DFT results

Within DFT-r2SCAN, AsGa3O7 [R3m] is found to have a formation energy from the elements of -1.83 eV/atom. Au4Cs3 [Immm] was studied in DFT-r2SCAN, where its formation energy from the elements equals -0.33 eV/atom.